Calculated properties

formula, symmetry, method, result
Na2LiP3O9·4H2O, P-1, r²SCAN, mean Bader effective charge QB of Na 0.90 e; mean Bader effective charge QB of Li 0.91 e; mean Bader effective charge QB of H 0.62 e; mean Bader effective charge QB of P 3.85 e; mean Bader effective charge QB of O -1.48 e
SrCu9Si2, I41/amd, r²SCAN, mean Bader effective charge QB of Sr 1.38 e; mean Bader effective charge QB of Cu -0.14 e; mean Bader effective charge QB of Si -0.04 e
hexagonal Au2 Nb1 S4 V1, P-6m2, r²SCAN, mean Bader effective charge QB of Au 0.17 e; mean Bader effective charge QB of Nb 1.52 e; mean Bader effective charge QB of V 1.45 e; mean Bader effective charge QB of S -0.83 e
hexagonal Al9 Ba1 Rh2, P6/mmm, r²SCAN, mean Bader effective charge QB of Ba 1.21 e; mean Bader effective charge QB of Rh -5.23 e; mean Bader effective charge QB of Al 1.03 e
trigonal Ba1 Br6 Cd1 Mg1, P-31c, r2SCAN+rVV10, mean Bader effective charge QB of Ba 1.60 e; mean Bader effective charge QB of Mg 1.72 e; mean Bader effective charge QB of Cd 1.11 e; mean Bader effective charge QB of Br -0.74 e
tetragonal Cr1 H12 N4 O4 Pd1, I4_1/amd, r2SCAN+rVV10, mean Bader effective charge QB of Pd 0.75 e; mean Bader effective charge QB of Cr 2.18 e; mean Bader effective charge QB of O -0.97 e; mean Bader effective charge QB of N -1.15 e; mean Bader effective charge QB of H 0.46 e
rhombohedral As3 Ge1 La8 Te4, R-3m, r2SCAN+rVV10, mean Bader effective charge QB of La 1.59 e; mean Bader effective charge QB of Ge -1.92 e; mean Bader effective charge QB of As -1.79 e; mean Bader effective charge QB of Te -1.35 e
tetragonal Ga1 Pd5 Se1, P4/mmm, r²SCAN, mean Bader effective charge QB of Pd -0.10 e; mean Bader effective charge QB of Ga 0.72 e; mean Bader effective charge QB of Se -0.23 e
monoclinic C1 Fe2 P2 Y2, C2/m, r²SCAN, mean Bader effective charge QB of Y 1.75 e; mean Bader effective charge QB of Fe 0.35 e; mean Bader effective charge QB of C -1.57 e; mean Bader effective charge QB of P -1.32 e
monoclinic Cl7 Cs1 Zr2, P2_1/m, r2SCAN+rVV10, mean Bader effective charge QB of Cs 0.89 e; mean Bader effective charge QB of Zr 1.99 e; mean Bader effective charge QB of Cl -0.70 e
rhombohedral At4 Ba8 Bi1 Sb3, R-3m, r2SCAN+rVV10, mean Bader effective charge QB of Ba 1.33 e; mean Bader effective charge QB of Bi -1.81 e; mean Bader effective charge QB of Sb -1.86 e; mean Bader effective charge QB of At -0.82 e
monoclinic As2 Se1 Te3 Y6, C2/m, r2SCAN+rVV10, mean Bader effective charge QB of Y 1.70 e; mean Bader effective charge QB of As -2.07 e; mean Bader effective charge QB of Te -1.46 e; mean Bader effective charge QB of Se -1.69 e